Calculated properties

HSE06 hybrid DFT predicts that BaSnS2 (P21/c) has a calculated band gap of 2.25 eV. When it is measured, the band gap is 2.4 eV (monoclinic).
r2SCAN meta-GGA predicts that cubic AsHo4S3 (Pm-3m, No. 221) has an excess of the states just below the Fermi level over those just above of -9 % and a density of states on the side that has fewer of 0.33 per eV per atom.
r2SCAN meta-GGA predicts that wurtzite-derived Mg2N3Sb has a time between a hot electron's emissions of polar phonons of 9.9 fs, a cooling rate of a hot electron by polar phonons of 8.240 eV/ps, a mass of a hot electron of 0.262 mₑ and a difference 1/ε∞ − 1/ε0 behind the cooling of 0.0879.
r2SCAN+rVV10 predicts that the (201) surface of Ga2AlAsSe3 (Cm) (remark: may be polar) has a surface energy of 0.67 J/m².
r2SCAN meta-GGA predicts that the (001) surface of EuSnI4 (P21) has a surface energy of 0.08 J/m².
r2SCAN meta-GGA predicts that brownmillerite-type In2O5Sr2 has a density of 5.73 g/cm³, an energy above competing phases of 46 meV/atom and a cohesive energy of 4.87 eV/atom.
HSE06 hybrid DFT gives tetragonal Ba4Hf3O10 (I4/mmm, No. 139) a calculated least direct gap of 5.29 eV, a density of 7.88 g/cm³ and an energy above competing phases of 0 meV/atom.
r2SCAN meta-GGA gives β-Ag2Te (P21/c) a net magnetic moment of 0.00 μB per atom.
r2SCANh predicts that rhombohedral O6PbSr4 (R-3c, No. 167) has a calculated least direct gap of 3.60 eV, a density of 6.20 g/cm³ and an energy above competing phases of 35 meV/atom.
r2SCAN meta-GGA gives tetragonal FeRhZr4 (I422, No. 97) a volume of 19.5 Å³ per atom.
r2SCAN meta-GGA gives rhombohedral N2Ti3 (R-3c, No. 167) a formation energy of -1.62 eV per atom.
r2SCAN meta-GGA predicts that a monoclinic FeS8Ti4(42-3) slab (C2/m, No. 12) has a work function of 5.08 eV.